Computed values

## Re4Os2Ir (Cmcm)
r2SCANh results
net magnetic moment μ: 0.00 μB per atom